Calculated properties

At the HISS level, Mo3S5Te (Cm) shows a calculated smallest direct gap of 2.160 eV and a hole mass (harmonic mean over directions) of 0.833 m_e.

At the DFT-HSE06 level, Cl4Cs2F2Ge (#139) shows a calculated band gap of 4.76 eV.

At the DFT-PBEsol level, Al2AuBaGe (#107) shows a formation energy of -0.60 eV per atom.

According to DFT-r2SCAN, magnesium replacing indium (Mg_In) in Ag9In2Sr3 (#12) (1 in 4) has a density of states within about 0.4 eV of the Fermi level of 0.403 states/eV per atom.